We ran DFT-LDA on Bi3GaS3Te3 (space group Pm) (+2.4% (001) biaxial strain, out-of-plane dimension fixed) and found that its computed min. direct gap is 0.609 eV.

We ran DFT-LDA on Hg2LiS4Tl (space group I-42m) and found that its computed min. direct gap is 0.410 eV.

When HLiTe (space group Pmc2_1) is calculated with HSE06@PBE, the computed min. direct gap is 2.740 eV.

We ran PBEsol0 on Al2Be8CoIr (space group P-4m2) (+0.5% strain applied along the [100] axis) (remark: doubtful: the k-points may have missed a band edge, or a crossing of bands) and found that its computed min. direct gap is 1.633 eV.

We ran HSE06 hybrid DFT on CdO8SiZn5 (space group Immm) and found that its computed min. direct gap is 2.430 eV and its median ħω of optical transitions is 10.97 eV.

When Ba3CdO4 (space group Cmmm) (in the Ba3SrO4 lattice) is calculated with revM11, the computed min. direct gap is 8.152 eV.

We ran HSE06 hybrid DFT on Cd3SSe5Sn3 (space group P3m1) and found that its computed min. direct gap is 1.287 eV.

When ClCsGeO6 (space group P312) (+0.8% strain applied along the [11-20] axis) is calculated with r2SCAN meta-GGA, the computed min. direct gap is 2.529 eV.

We ran optB88-vdW on HfS2 (space group P-3m1) (in the HfSe2 lattice) and found that its computed min. direct gap is 1.992 eV.

When BrCl3Sn (space group Pmn2_1) is calculated with r2SCANh, the computed min. direct gap is 4.236 eV.

We ran HSE06 hybrid DFT on KMgBiI6 (space group P312) and found that its computed min. direct gap is 3.624 eV.

When Br3PbTl (space group I4/mcm) is calculated with HSE06 hybrid DFT, the computed min. direct gap is 2.676 eV and the energy relative to the Pnma phase is 29.60 meV per atom.

We ran PBE0 on Be4MgSSe4 (space group R3m) and found that its computed min. direct gap is 4.621 eV.

When Ga4AlB3N8 (space group Pmm2) is calculated with HSE06 hybrid DFT, the computed min. direct gap is 4.181 eV.

We ran TASK on C3HClO3 (space group P21/c) and found that its computed min. direct gap is 5.414 eV.

When Ba6SSe3Te2 (space group C2/m) (-2.4% (100) biaxial strain, out-of-plane dimension fixed) is calculated with HSE06 hybrid DFT, the computed min. direct gap is 2.435 eV, the strain energy is 13.92 meV per atom and the direction-averaged in-plane stress σip (positive for tension) is -2.685 GPa.